First-principles data

r²SCAN predicts that Ti2FeRh9 [P4/mmm] has a plasma frequency of 5.22 eV, an RMS Fermi velocity of 4.50 ×10⁵ m/s, an electrical resistivity times electron MFP of 8.92 ×10⁻¹⁶ Ω m², a smallest principal plasma frequency of 4.72 eV, a maximum plasma energy ħω_p of 5.45 eV and a resistivity scaling figure of merit ρλ for the best axis of 8.28 ×10⁻¹⁶ Ω m².